DFT results

compound  case  method  remark  result
Sn at the (11-22)[1-100] symmetric tilt grain boundary in hcp Ru  substituting on the most compressed Ru site, one solute atom per 0.95 nm²  r2SCAN  this method missed its lab check  E_seg relative to a substitutional site in bulk Ru (negative if bound) -0.02 eV
gaseous OsBr3⁺  cation of: osmium tribromide  ωB97M-V//ωB97X-D3(BJ)  -  ground-state spin multiplicity (2S + 1) 3
gaseous CoF4  name: cobalt tetrafluoride  binary-encounter-Bethe (BEB) theory on Hartree-Fock orbitals with an ωB97M-V threshold  not checked against measurements; Hartree-Fock's electronic state may differ from DFT's  total electron ionization cross section at 200 eV 5.93 Å²; total electron ionization cross section at 500 eV 4.15 Å²; total electron ionization cross section at 1000 eV 2.72 Å²
amorphous form of InGaZnO4  Ga atom (bonded to 5 O; to 4 O without the defect; 2.70 Å from the defect) at interstitial H (charge +1; as a hydroxyl; nearest metals Zn at 2.2 Å, Zn at 2.4 Å, In at 2.5 Å, Ga at 2.7 Å and Ga at 2.8 Å)  LAK on r2SCAN geometries  such values missed their lab check; a learned potential made the glass  ⁷¹Ga C_Q -9.8 MHz
hydroxylated (101) surface of α-cristobalite SiO2, 4.9 OH nm⁻², all single silanols  reaction O-Zr(C5H5)(NMe2)2* + NH3 → O-Zr(C5H5)(NH2)(NMe2)* + HNMe2 (co-reactant's ligand exchange; following O-H* + ZrCp(NMe2)3 → O-Zr(C5H5)(NMe2)2* + HNMe2; the grafted Zr is bonded to one O of the surface), in-plane supercell area 1.63 nm²  ωB97M-V//r2SCAN+rVV10  r2SCAN+rVV10 missed its lab check on barriers; a barrierless path may exist; a higher saddle may lie on the way; a lower path may exist; other bonds change too  Ea from an intermediate 1.41 eV; ETS relative to separated reactants -0.09 eV; reverse reaction barrier measured from an intermediate 0.30 eV; energetic span of the reaction path, desorption included (largest rise from any state to a later one) 1.69 eV
beta-gallium oxide  C-vacancy pair (C_O–V_O), most stable geometry for each charge state  HSE06  its two charges lie on unlike sites or axes; not checked against measurements  defect level E(+2/0) − Ev, hydrostatic strain with ΔV/V₀ = -1.5% 2.816 eV; defect level E(+2/0) − Ev, hydrostatic strain with ΔV/V₀ = +1.5% 2.768 eV; (+2/0) charge transition level above the VBM at -2% biaxial strain in the (001) plane 2.727 eV; (+2/0) charge transition level above the VBM at +2% biaxial strain in the (001) plane 2.740 eV; Fermi level above EV at which the stable charge state changes between +2 and 0, at -1% strain under uniaxial stress along [100] 2.789 eV; Fermi level above EV at which the stable charge state changes between +2 and 0, at +1% strain under uniaxial stress along [100] 2.788 eV
clean copper (100) surface  ordered monolayer of the carboxylic acid C7H6O2 (R-COOH → RCOO* + ½ H2, R = phenyl), Γ = 5.26 molecules nm⁻², 2/cell  r2SCAN+rVV10 on rev-vdW-DF2 geometries  this kind of calculation missed its lab check; such changes were mostly too negative  work function shift relative to the uncoated surface -1.33 eV
amorphous Al2O3 with 7.2 OH per nm²  reaction OH* + triazole → C2H2N3* + H2O (triazole = 1,2,4-triazole), 1.11 nm² cell  r2SCAN+rVV10  one patch of a glass that a learned potential made; other bonds change too; the slab has a lower form  transition-state Bader charge of the reacting O atom -1.30 e; transition-state Bader charge of the reacting N atom -0.84 e; transition-state Bader charge of the reacting H atom 0.64 e